When one impact of a neutral 50 eV Ar atom on AlN(0001) with 3/4 ML NH2 and 1/4 ML NH3 on the Al top layer (incident along the normal, on a line that passes 0.88 Å from H 0.5 Å above the top and 0.77 Å from H 0.3 Å above the top, slab at 0 K, at the moment of the greatest force on the projectile) is calculated with r²SCAN+rVV10 on r²SCAN geometries (remark: not checked against measurements; one trajectory, not a mean), the potential energy (relative to the slab at rest and the projectile far away) is 13.49 eV.
When cyclo-C(CH3)CH2CH2CH2CH2 adsorbed on Rh(100) is calculated with rev-vdW-DF2, the shortest bond from adsorbate C to surface Rh is 2.14 Å, the shortest bond from adsorbate H to surface Rh is 2.00 Å and the longest C-C bond length within the adsorbate is 1.54 Å.